crystal; space group; system; method; remark; result
2H-GaSb; -; (10-10) face, 11.4 Å thick film; revPBE; doubtful: it includes the strain energy of another functional's geometry; surface energy 0.32 J/m2
Al4Te2SeS; Pm; P dopant on a S site (P_S), substitution level 1/4; RPBE; doubtful: it includes the strain energy of another functional's geometry; substitution energy 1.67 eV